When the (001) surface of Ca4O3F2 in C2/m (14.3 Å film) is calculated with PBEsol, the ionization energy is 5.2 eV.

When tetragonal Sc<sub>2</sub>Cu<sub>2</sub>In in P4/mbm is calculated with HISS, the calculated band gap is 0.0 eV.

We ran GAM on the (11-20) surface of hexagonal WMo<sub>2</sub>Ru<sub>3</sub> in P-6m2 (slab thickness = 4.1 Å) and found that its calculated band gap is 0.0 eV.

We ran r2SCAN on Bi substituting for Sr in RaSrBr4 in R-3m (1 in 4) and found that its lattice constant a is 5.480 Å, its lattice constant c is 25.98 Å, its mean distance from the doped site to its 8 nearest neighbours is 3.270 Å and its change in volume per atom is 0.201 %.

We ran BEEF-vdW on the (010) surface of orthorhombic sodium gallate in Pna2<sub>1</sub> (slab thickness = 3.6 Å) and found that its ionization energy is 5.6 eV.

When a Zn dopant on an In site (Zn<sub>In</sub>) (site 1 of 2) in rhombohedral In<sub>2</sub>Al<sub>5</sub>As<sub>7</sub> in R3m (1 of 6 replaced) is calculated with r2SCAN, the substitution energy is 0.5 eV.

When the (10-10) surface of hexagonal Mn<sub>3</sub>Fe in P6<sub>3</sub>/mmc (slab thickness = 12.7 Å) is calculated with PBEsol (remark: doubtful), the work function is 4.7 eV.

When a neutral Te vacancy defect (Vac<sub>Te</sub>) (site 1 of 4) in trigonal W<sub>2</sub>MoSe<sub>2</sub>Te<sub>4</sub> in P3m1 (36 atoms/cell) is calculated with rev-vdW-DF2, the calculated widest gap near the Fermi level is 0.250 eV and the calculated gap between filled and empty levels is 0.250 eV.

When La substituting for Ti in Ti3Sn in Pm-3m (1 in 24) is calculated with r2SCAN, the substitution energy is 1.2 eV.

We ran r2SCAN on a neutral Mg interstitial (Mg<sub>i</sub>) in tetragonal MgY<sub>2</sub>Ni in P4/mmm (32 atoms/cell) and found that its largest shift of a host atom is 3.233 Å.

We ran r2SCAN on orthorhombic Ta<sub>5</sub>VRhNi in Pmm2 and found that its volume is 16 Å³/atom.

When the (11-20) surface of rhombohedral SrMgPd<sub>4</sub>Sn<sub>2</sub> in R-3m (slab thickness = 6.8 Å) is calculated with HSE12s (remark: doubtful: it includes the strain energy of another functional's geometry), the surface energy is 0.9 J/m2.